Calculated properties

Compound  Symmetry  Theory  Net moment [μB per atom]
Cs2GaF5  Pnma  r²SCAN+rVV10  0.0